Q: What does perturbation theory (r2SCAN) give for triclinic CuIn3Se5 (copper indium selenide) (space group P1, triclinic)?
A: The ion-clamped dielectric constant passed to AMSET is 8.6.

Task: estimate the perturbation theory (r2SCAN) result for tetragonal Cu2MgSiTe4 (space group I-42m, tetragonal) (temperature: 600, bands: hse06, carriers: electrons, doping: 19).
Answer: ion-clamped dielectric constant passed to AMSET 9.2

Task: estimate the perturbation theory (r2SCAN) result for chalcopyrite silver indium sulfide (space group I-42d, tetragonal) (temperature: 600, bands: hse06, carriers: holes, doping: 19).
Answer: ion-clamped dielectric constant passed to AMSET 6.6

Q: What does perturbation theory (r2SCAN) give for Sn2SeS (space group Pmn21) (temperature: 900, bands: hse06, carriers: holes, doping: 19)?
A: The ion-clamped dielectric constant passed to AMSET is 12.2.

Task: estimate the perturbation theory (r2SCAN) result for triclinic Si2Te3 (silicon telluride) (space group P1, triclinic) (temperature: 600, bands: hse06, carriers: electrons, doping: 19).
Answer: ion-clamped dielectric constant passed to AMSET 7.1

Q: What does perturbation theory (r2SCAN) give for orthorhombic ZnAs (zinc monoarsenide) (space group Pbca, orthorhombic) (temperature: 300, bands: hse06, carriers: electrons, doping: 19)?
A: The ion-clamped dielectric constant passed to AMSET is 16.5.

Q: What does perturbation theory (r2SCAN) give for Ag2In2Te3Se (space group C2) (temperature: 900, bands: hse06, carriers: holes, doping: 19)?
A: The ion-clamped dielectric constant passed to AMSET is 9.5.

Task: estimate the perturbation theory (r2SCAN) result for β-arsenic telluride (temperature: 300, bands: hse06, carriers: holes, doping: 19).
Answer: ion-clamped dielectric constant passed to AMSET 49.4

Q: What does perturbation theory (r2SCAN) give for monoclinic RuP4 (ruthenium tetraphosphide) (space group C2/c, monoclinic) (temperature: 600, bands: hse06, carriers: holes, doping: 19)?
A: The ion-clamped dielectric constant passed to AMSET is 15.7.

Q: What does perturbation theory (r2SCAN) give for monoclinic In3SbTe3 (space group Cm, monoclinic) (temperature: 600, bands: hse06, carriers: holes, doping: 19)?
A: The ion-clamped dielectric constant passed to AMSET is 10.2.

Task: estimate the perturbation theory (r2SCAN) result for orthorhombic Mg2HgS3 (magnesium mercury sulfide) (space group Fdd2, orthorhombic).
Answer: ion-clamped dielectric constant passed to AMSET 4.9

Task: estimate the perturbation theory (r2SCAN) result for trigonal In2GaAlSiTe4 (space group P-3m1, trigonal).
Answer: ion-clamped dielectric constant passed to AMSET 8.5

Q: What does perturbation theory (r2SCAN) give for LaY3Rh3PtSbTe3 (space group R3m) (temperature: 600, bands: hse06, carriers: holes, doping: 19)?
A: The ion-clamped dielectric constant passed to AMSET is 16.9.

Q: What does perturbation theory (r2SCAN) give for tetragonal ordered GaSb0.8P0.2 (space group I-4, tetragonal) (temperature: 900, bands: hse06, carriers: holes, doping: 19)?
A: The ion-clamped dielectric constant passed to AMSET is 14.2.

Task: estimate the perturbation theory (r2SCAN) result for HgZn2Sb3 (space group P21/c).
Answer: ion-clamped dielectric constant passed to AMSET 23.9

Q: What does perturbation theory (r2SCAN) give for rhombohedral Co3RhSn3Ge3Te6 (space group R-3, rhombohedral)?
A: The ion-clamped dielectric constant passed to AMSET is 22.2.

Task: estimate the perturbation theory (r2SCAN) result for tetragonal BaCu2O4 (barium copper oxide) (space group I4_1/a, tetragonal) (temperature: 900, bands: hse06, carriers: electrons, doping: 19).
Answer: ion-clamped dielectric constant passed to AMSET 8.3

Task: estimate the perturbation theory (r2SCAN) result for MgCd3Sb8 (space group C222) (temperature: 300, bands: hse06, carriers: holes, doping: 19).
Answer: ion-clamped dielectric constant passed to AMSET 16.5

Task: estimate the perturbation theory (r2SCAN+U) result for AgCuO2 (space group I41/a) (temperature: 600, bands: hse06, carriers: holes, doping: 19).
Answer: ion-clamped dielectric constant passed to AMSET 24.3

Task: estimate the perturbation theory (r2SCAN) result for trigonal BiInSnGeTe6 (space group P-3, trigonal) (temperature: 900, bands: hse06, carriers: electrons, doping: 19).
Answer: ion-clamped dielectric constant passed to AMSET 13.8

Q: What does perturbation theory (r2SCAN) give for monoclinic Ga3PTe3 (space group Cc, monoclinic) (temperature: 900, bands: hse06, carriers: holes, doping: 19)?
A: The ion-clamped dielectric constant passed to AMSET is 10.5.

Task: estimate the perturbation theory (r2SCAN) result for CdZnSb2 (space group P21/c).
Answer: ion-clamped dielectric constant passed to AMSET 22.3

Task: estimate the perturbation theory (r2SCAN) result for rhombohedral silver bismuth selenide.
Answer: ion-clamped dielectric constant passed to AMSET 18.7

Q: What does perturbation theory (r2SCAN) give for trigonal BaCu2TiTe4 (barium copper titanium telluride) (space group P3_121, trigonal) (temperature: 600, bands: hse06, carriers: electrons, doping: 19)?
A: The ion-clamped dielectric constant passed to AMSET is 11.3.